{"formula": "C", "case": "sheet, +4% uniaxial strain in its plane, at right angles to a shortest lattice vector, other dimensions held", "xc": "DFT-PBEsol", "lowest Γ-point phonon frequency excluding acoustic modes (imaginary reported as negative) [1/cm]": 874.8}
{"formula": "TiNbN2", "sg": "R3m", "xc": "PET-OMAD-S (machine-learned potential)", "lowest Γ-point phonon frequency excluding acoustic modes (imaginary reported as negative) [1/cm]": 118.3}
{"formula": "TaNbSb2", "sg": "Imm2", "xc": "DFT-PBEsol", "lowest Γ-point phonon frequency excluding acoustic modes (imaginary reported as negative) [1/cm]": 103.2}
{"formula": "IrCo2Al", "sg": "P4/mmm", "xc": "SevenNet-0 (machine-learned potential)", "remark": "doubtful: it relaxed to a cell whose proportions differ from the given one's by over 8%", "lowest Γ-point phonon frequency excluding acoustic modes (imaginary reported as negative) [1/cm]": 106.5}